[r2SCAN with HSE06 band edges] Cu/InGaAs2 (001) metal-semiconductor junction (remark: this method failed a lab check: a barrier's change between two contacts on one III–V crystal; this method failed a lab check: a barrier's change between two nitrides or other such compounds on Si or Ge): electron barrier = 0.00140 eV, hole barrier = 0.518 eV
[r2SCAN+rVV10] cubic Au (111) covered by cubic PtIn2 (111): work of separation = 1.87 J/m², shortest distance across = 2.61 Å, contact potential = -1.00 eV
[r2SCAN+rVV10 with HSE06 band edges] cubic Mg2Ge (110) covered by cubic VN (100) (remark: this method failed a lab check: a barrier's change between two metals on one substrate): electron barrier = 0.218 eV, hole barrier = 0.203 eV
[r2SCAN+rVV10] tetragonal BaO2 (001) covered by trigonal Co2AlSi2 (01-11) (remark: this method failed a lab check: work of separation): work of separation = 2.38 J/m²
[r2SCAN+rVV10] cubic AgCl (100) covered by tetragonal RuO2 (110) (remark: this method failed a lab check: work of separation): work of separation = 0.891 J/m²
[r2SCAN+rVV10 with HSE06 band edges] orthorhombic Sb2S3 (101) covered by tetragonal NbAs (001) (remark: this method failed a lab check: a barrier's change between two metals on one substrate): electron barrier = 0.786 eV, hole barrier = 0.999 eV
[r2SCAN+rVV10] orthorhombic NiSi (111) covered by orthorhombic ScSi (001): work of separation = 2.70 J/m², shortest distance across = 2.15 Å, contact potential = -1.13 eV
[r2SCAN+rVV10 with HSE06 band edges] R-3m RbHoS2(10-14) on R-3c InBO3(10-11) (remark: 4f levels left out): valence offset (film less substrate) = 2.26 eV, conduction offset (film less substrate) = 0.651 eV
[HSE06 with spin-orbit coupling where it matters, at 300 K] Zn4BeS5 [I-4m2]: density-of-states mass of the electrons in HSE06 = 0.24 mₑ
[r2SCAN+rVV10] tetragonal BaCu2O2 (100) covered by hexagonal GaN (11-20): work of separation = 1.77 J/m², shortest distance across = 1.87 Å, interface dipole = 2.32 eV
[r2SCAN+rVV10] hexagonal InN (11-20) covered by orthorhombic Sr3As4 (110): work of separation = 1.38 J/m², shortest distance across = 1.94 Å, interface dipole = -0.899 eV
[r2SCAN+rVV10 with HSE06 band edges] Fm-3m RbF(100) on Fd-3m Si(110), fit 3: valence offset (film less substrate) = -4.54 eV, conduction offset (film less substrate) = 2.09 eV
[r2SCAN+rVV10 with HSE06 band edges] rhombohedral Ca2PI (10-14) with a cubic InP (110) overlayer: valence offset (film less substrate) = 0.364 eV, conduction offset (film less substrate) = -0.579 eV
[r2SCAN+rVV10 with HSE06 band edges] orthorhombic MgB4 (100) with a rhombohedral Bi2Te3 (0001) overlayer: valence offset (film less substrate) = -1.90 eV, conduction offset (film less substrate) = -2.32 eV
[r2SCAN+rVV10] hexagonal InN (0001)A covered by W (111) (Pm-3n) (remark: this method failed a lab check: work of separation): work of separation = 4.66 J/m²
[r2SCAN meta-GGA] FeAlSi [I4mm], partner: MgO(001), face: (1 1 0): work of adhesion to MgO(001) by r2SCAN = 0.33 J/m²
[r2SCAN meta-GGA] ScZr2In [P4/mmm]: bulk modulus = 85 GPa
[r2SCAN+rVV10 with HSE06 band edges] cubic ScNiBi (100) with a cubic KCl (100) overlayer: valence offset (film less substrate) = -5.91 eV, conduction offset (film less substrate) = 0.479 eV
[r2SCAN+rVV10] Re (0001) on X2 oxyorthosilicate-structured Y2SiO5 (−111): spacing = 2.26 Å
[r2SCAN+rVV10] trigonal HfSe2 (0001) covered by orthorhombic ZrSi2 (001) (remark: this method failed a lab check: work of separation): work of separation = 0.503 J/m²
[r2SCAN+rVV10 with HSE06 band edges] tetragonal BaTiO3 (100) covered by orthorhombic VB (010) (remark: this method failed a lab check: a barrier's change between two metals on one substrate): electron barrier = 0.291 eV, hole barrier = 2.99 eV
[r2SCAN+rVV10 with HSE06 band edges] cubic BaO (100) with a rhombohedral Ba2NF (10-14) overlayer: valence offset (film less substrate) = 1.51 eV, conduction offset (film less substrate) = 0.123 eV
[r2SCAN+rVV10] Pnma LaYO3(001) on Fd-3m C(110): shortest distance across = 1.42 Å
[r2SCAN+rVV10] Fm-3m Al(100) on Amm2 BaTiO3(100): shortest distance across = 1.87 Å, interface dipole = 0.00648 eV
[r2SCAN+rVV10] P63/mmc WS2(0001) on F-43m SiGe(110): work of separation = 0.275 J/m², shortest distance across = 3.29 Å, interface dipole = -0.00577 eV
[a dielectric-dependent hybrid with spin–orbit coupling] Bi0.5Y0.5ScO3/KNbO3 heterojunction grown on GdScO3(001) (remark: this method failed a lab check: barrier for electrons): electron barrier from the first layer into the second = -2.10 eV
[r2SCAN+rVV10 with HSE06 band edges] P21/c As2Se3(010) on F-43m TmNiSb(110) (remark: 4f levels left out): valence offset (film less substrate) = -0.926 eV, conduction offset (film less substrate) = 0.655 eV
[r2SCAN+rVV10] Cr (110) on rock salt-structured KBr (001) (remark: this method failed a lab check: a work of adhesion's change between two substrates): work of separation = 0.470 J/m², work of adhesion (at most twice the metal's surface energy) = 0.475 J/m², contact angle = 148 degrees
[r2SCAN+rVV10] orthorhombic AlInN2 (100) [wurtzite (11-20)] covered by tetragonal Rb2HgO2 (101): work of separation = 0.860 J/m², shortest distance across = 2.18 Å, interface dipole = -3.82 eV
[r2SCAN+rVV10] rhombohedral LaCuO2 (01-12) covered by orthorhombic NiSi (111) (remark: this method failed a lab check: work of separation): work of separation = 1.54 J/m²
[r2SCAN+rVV10] Pm-3m TiIr3(110) on R-3m GeSb2Te4(0001): shortest distance across = 2.64 Å, interface dipole = 0.454 eV
[r2SCAN+rVV10] cubic CdS (110) covered by tetragonal Hf5Te4 (100) (remark: this method failed a lab check: work of separation): work of separation = 0.523 J/m²